Simulation summary

Task: estimate the r2SCAN+rVV10 result for Pa2N3Cl [C2/m].
Answer: 3p orbital population per Cl atom (occupied states) 5.3 and chlorine 3p band centre (filled states only, valence band top at zero) -3.72 eV

Task: estimate the r2SCAN+rVV10 result for nitromagnesite (Mg(NO3)2·6H2O).
Answer: 2p orbital population per N atom (occupied states) 1.8, nitrogen 2p band centre (filled states only, valence band top at zero) -7.66 eV, 1s orbital population per H atom (occupied states) 0.4, hydrogen 1s band centre (filled states only, valence band top at zero) -6.83 eV, 2p orbital population per O atom (occupied states) 4.8 and oxygen 2p band centre (filled states only, valence band top at zero) -3.25 eV

Task: estimate the r2SCAN+rVV10 result for GeLi2Te4Tl2 [Fmm2].
Answer: 6s orbital population per Tl atom (occupied states) 1.9, thallium 6s band centre (filled states only, valence band top at zero) -4.83 eV, 6p orbital population per Tl atom (occupied states) 1.1, 4s orbital population per Ge atom (occupied states) 1.4, germanium 4s band centre (filled states only, valence band top at zero) -9.13 eV and 4p orbital population per Ge atom (occupied states) 2.5

Task: estimate the r²SCAN result for Pd12ScY3 [P4/mmm].
Answer: 4d orbital population per Y atom (occupied states) 2.0, DOS-weighted average of E − EF over occupied Y 4d states -2.78 eV, 3d orbital population per Sc atom (occupied states) 1.7, DOS-weighted average of E − EF over occupied Sc 3d states -2.56 eV, 4d orbital population per Pd atom (occupied states) 9.4 and DOS-weighted average of E − EF over occupied Pd 4d states -2.59 eV

Q: What does r²SCAN give for Pd3PtSb2 [Cmc21]?
A: The 5p orbital population per Sb atom (occupied states) is 3.3 and the DOS-weighted average of E − EF over occupied Sb 5p states is -4.50 eV.

Task: estimate the r²SCAN result for GeN5TaY2 [Cmc21].
Answer: 4d orbital population per Y atom (occupied states) 1.4, yttrium 4d band centre (filled states only, valence band top at zero) -2.81 eV, 4s orbital population per Ge atom (occupied states) 0.9, germanium 4s band centre (filled states only, valence band top at zero) -10.85 eV, 4p orbital population per Ge atom (occupied states) 1.2 and germanium 4p band centre (filled states only, valence band top at zero) -4.54 eV

Q: What does r²SCAN give for Hf6Zr3O [Cmc21]?
A: The 5d orbital population per Hf atom (occupied states) is 2.9, the DOS-weighted average of E − EF over occupied Hf 5d states is -1.66 eV, the 4d orbital population per Zr atom (occupied states) is 3.0, the DOS-weighted average of E − EF over occupied Zr 4d states is -1.67 eV, the 2p orbital population per O atom (occupied states) is 4.8 and the DOS-weighted average of E − EF over occupied O 2p states is -7.40 eV.

Task: estimate the r²SCAN result for YScPdZn [F-43m].
Answer: 3d orbital population per Zn atom (occupied states) 9.9 and DOS-weighted average of E − EF over occupied Zn 3d states -7.36 eV

Task: estimate the r²SCAN result for LiCe2Ir4Si3 [P-4m2].
Answer: 5d orbital population per Ce atom (occupied states) 2.3, DOS-weighted average of E − EF over occupied Ce 5d states -3.06 eV, 4f orbital population per Ce atom (occupied states) 1.1, DOS-weighted average of E − EF over occupied Ce 4f states -0.63 eV, 5d orbital population per Ir atom (occupied states) 8.1 and DOS-weighted average of E − EF over occupied Ir 5d states -3.19 eV

Task: estimate the r²SCAN result for Au4SnZn [P2/m].
Answer: 5p orbital population per Sn atom (occupied states) 2.7 and DOS-weighted average of E − EF over occupied Sn 5p states -4.26 eV

Q: What does r²SCAN give for Cu4La3Pd2 [C2/m]?
A: The 5d orbital population per La atom (occupied states) is 2.2, the DOS-weighted average of E − EF over occupied La 5d states is -2.41 eV, the 4f orbital population per La atom (occupied states) is 0.2, the DOS-weighted average of E − EF over occupied La 4f states is -2.21 eV, the 4d orbital population per Pd atom (occupied states) is 9.3 and the DOS-weighted average of E − EF over occupied Pd 4d states is -3.29 eV.

Task: estimate the r²SCAN result for Fe4RhPd5 [C2/m].
Answer: 3d orbital population per Fe atom (occupied states) 6.5, DOS-weighted average of E − EF over occupied Fe 3d states -3.54 eV, 4d orbital population per Rh atom (occupied states) 8.4, DOS-weighted average of E − EF over occupied Rh 4d states -2.59 eV, 4d orbital population per Pd atom (occupied states) 9.3 and DOS-weighted average of E − EF over occupied Pd 4d states -3.36 eV

Task: estimate the r²SCAN result for Cu3N3Ti4Zr2 [C2/c].
Answer: 4d orbital population per Zr atom (occupied states) 2.9, DOS-weighted average of E − EF over occupied Zr 4d states -2.46 eV, 3d orbital population per Ti atom (occupied states) 2.7, DOS-weighted average of E − EF over occupied Ti 3d states -2.55 eV, 3d orbital population per Cu atom (occupied states) 9.6 and DOS-weighted average of E − EF over occupied Cu 3d states -3.20 eV

Task: estimate the r²SCAN result for Sr(SCN)2 [C2/c].
Answer: 2p orbital population per C atom (occupied states) 2.1, carbon 2p band centre (filled states only, valence band top at zero) -4.02 eV, 2p orbital population per N atom (occupied states) 3.8, nitrogen 2p band centre (filled states only, valence band top at zero) -3.35 eV, 3p orbital population per S atom (occupied states) 4.4 and sulfur 3p band centre (filled states only, valence band top at zero) -1.98 eV

Q: What does r2SCAN+rVV10 give for C14H24N2O16S2 [P-1]?
A: The 2p orbital population per C atom (occupied states) is 2.7, the carbon 2p band centre (filled states only, valence band top at zero) is -5.03 eV, the 1s orbital population per H atom (occupied states) is 0.5, the hydrogen 1s band centre (filled states only, valence band top at zero) is -7.14 eV, the 2p orbital population per O atom (occupied states) is 4.8 and the oxygen 2p band centre (filled states only, valence band top at zero) is -3.97 eV.

Task: estimate the r2SCAN+rVV10 result for CsRbSb2Sn2 [P3m1].
Answer: 5p orbital population per Sn atom (occupied states) 2.6, tin 5p band centre (filled states only, valence band top at zero) -2.57 eV, 5s orbital population per Sb atom (occupied states) 1.7, antimony 5s band centre (filled states only, valence band top at zero) -9.21 eV, 5p orbital population per Sb atom (occupied states) 3.7 and antimony 5p band centre (filled states only, valence band top at zero) -2.49 eV

Q: What does r2SCAN+rVV10 give for AgBr6Cs2Lu [Fm-3m]?
A: The 5p orbital population per Cs atom (occupied states) is 6.0, the cesium 5p band centre (filled states only, valence band top at zero) is -7.09 eV, the 4d orbital population per Ag atom (occupied states) is 9.9, the silver 4d band centre (filled states only, valence band top at zero) is -1.93 eV, the 5d orbital population per Lu atom (occupied states) is 1.9 and the 4f orbital population per Lu atom (occupied states) is 14.

Task: estimate the r2SCAN+U+rVV10 result for (NH4)2VF5 [Pnma].
Answer: 2p orbital population per N atom (occupied states) 4.2, nitrogen 2p band centre (filled states only, valence band top at zero) -8.68 eV, 1s orbital population per H atom (occupied states) 0.4, hydrogen 1s band centre (filled states only, valence band top at zero) -8.73 eV, 3d orbital population per V atom (occupied states) 2.9 and vanadium 3d band centre (filled states only, valence band top at zero) -2.26 eV

Task: estimate the r²SCAN result for AsCo6MgP3 [Amm2].
Answer: 3d orbital population per Co atom (occupied states) 8.0, DOS-weighted average of E − EF over occupied Co 3d states -2.24 eV, 4s orbital population per As atom (occupied states) 1.6, DOS-weighted average of E − EF over occupied As 4s states -12.50 eV, 4p orbital population per As atom (occupied states) 3.8 and DOS-weighted average of E − EF over occupied As 4p states -5.03 eV

Q: What does r2SCAN+rVV10 give for C4H14Cl2N2O6Zn [C2/c]?
A: The 2p orbital population per C atom (occupied states) is 2.3, the carbon 2p band centre (filled states only, valence band top at zero) is -5.21 eV, the 2p orbital population per O atom (occupied states) is 4.8, the oxygen 2p band centre (filled states only, valence band top at zero) is -3.08 eV, the 3p orbital population per Cl atom (occupied states) is 5.7 and the chlorine 3p band centre (filled states only, valence band top at zero) is -0.75 eV.

Q: What does r2SCAN+rVV10 give for FrAtBr2 [R-3m]?
A: The 6p orbital population per At atom (occupied states) is 4.8, the astatine 6p band centre (filled states only, valence band top at zero) is -1.74 eV, the 4p orbital population per Br atom (occupied states) is 5.5 and the bromine 4p band centre (filled states only, valence band top at zero) is -1.98 eV.

Task: estimate the r2SCAN+U result for Mg2MnMoO6 [P1].
Answer: 3d orbital population per Mn atom (occupied states) 4.9, manganese 3d band centre (filled states only, valence band top at zero) -4.19 eV, 4d orbital population per Mo atom (occupied states) 3.5, molybdenum 4d band centre (filled states only, valence band top at zero) -5.19 eV, 2p orbital population per O atom (occupied states) 5.1 and oxygen 2p band centre (filled states only, valence band top at zero) -4.02 eV

Task: estimate the r²SCAN result for BEuO12S3 [C2/c].
Answer: 3p orbital population per S atom (occupied states) 1.3, sulfur 3p band centre (filled states only, valence band top at zero) -6.47 eV, 2p orbital population per O atom (occupied states) 4.8 and oxygen 2p band centre (filled states only, valence band top at zero) -3.12 eV

Q: What does r²SCAN give for AgAl2Au7 [I4/mmm]?
A: The 4d orbital population per Ag atom (occupied states) is 9.9, the DOS-weighted average of E − EF over occupied Ag 4d states is -4.41 eV, the 5d orbital population per Au atom (occupied states) is 9.7, the DOS-weighted average of E − EF over occupied Au 5d states is -4.77 eV, the 3p orbital population per Al atom (occupied states) is 2.5 and the DOS-weighted average of E − EF over occupied Al 3p states is -4.26 eV.

Q: What does r²SCAN give for Rh2TiY [P4/mmm]?
A: The 4d orbital population per Y atom (occupied states) is 2.1, the DOS-weighted average of E − EF over occupied Y 4d states is -2.49 eV, the 3d orbital population per Ti atom (occupied states) is 2.7, the DOS-weighted average of E − EF over occupied Ti 3d states is -2.80 eV, the 4d orbital population per Rh atom (occupied states) is 8.3 and the DOS-weighted average of E − EF over occupied Rh 4d states is -2.98 eV.

Task: estimate the r²SCAN result for Ti4AlSnN2 [P-6m2].
Answer: 5p orbital population per Sn atom (occupied states) 2.8, DOS-weighted average of E − EF over occupied Sn 5p states -4.27 eV, 2p orbital population per N atom (occupied states) 4.1 and DOS-weighted average of E − EF over occupied N 2p states -5.62 eV

Q: What does r2SCAN+rVV10 give for SrCaAuSb [F-43m]?
A: The 5d orbital population per Au atom (occupied states) is 9.9, the gold 5d band centre (filled states only, valence band top at zero) is -4.18 eV, the 5s orbital population per Sb atom (occupied states) is 1.8, the antimony 5s band centre (filled states only, valence band top at zero) is -9.10 eV, the 5p orbital population per Sb atom (occupied states) is 4.7 and the antimony 5p band centre (filled states only, valence band top at zero) is -2.08 eV.

Task: estimate the r²SCAN result for As12CaRh4 [Im-3].
Answer: 4d orbital population per Rh atom (occupied states) 8.2, DOS-weighted average of E − EF over occupied Rh 4d states -3.91 eV, 4s orbital population per As atom (occupied states) 1.7, DOS-weighted average of E − EF over occupied As 4s states -11.88 eV, 4p orbital population per As atom (occupied states) 3.4 and DOS-weighted average of E − EF over occupied As 4p states -4.41 eV

Task: estimate the r²SCAN result for BBa3O3P [P63/mmc].
Answer: 2p orbital population per O atom (occupied states) 5.1 and oxygen 2p band centre (filled states only, valence band top at zero) -4.24 eV

Q: What does r²SCAN give for Bi2Mo3O12 [C2/c]?
A: The 6s orbital population per Bi atom (occupied states) is 1.8, the bismuth 6s band centre (filled states only, valence band top at zero) is -7.96 eV, the 6p orbital population per Bi atom (occupied states) is 1.1, the bismuth 6p band centre (filled states only, valence band top at zero) is -4.24 eV, the 4d orbital population per Mo atom (occupied states) is 3.4 and the molybdenum 4d band centre (filled states only, valence band top at zero) is -4.34 eV.

Q: What does r2SCAN+rVV10 give for C20H22CuN4O8 [P-1]?
A: The 2p orbital population per C atom (occupied states) is 2.7, the carbon 2p band centre (filled states only, valence band top at zero) is -5.37 eV, the 2p orbital population per O atom (occupied states) is 4.9 and the oxygen 2p band centre (filled states only, valence band top at zero) is -4.09 eV.

Q: What does r2SCAN+rVV10 give for HgAs2 [C2/m]?
A: The 5d orbital population per Hg atom (occupied states) is 9.9, the DOS-weighted average of E − EF over occupied Hg 5d states is -7.33 eV, the 4s orbital population per As atom (occupied states) is 1.8, the DOS-weighted average of E − EF over occupied As 4s states is -10.85 eV, the 4p orbital population per As atom (occupied states) is 3.4 and the DOS-weighted average of E − EF over occupied As 4p states is -3.66 eV.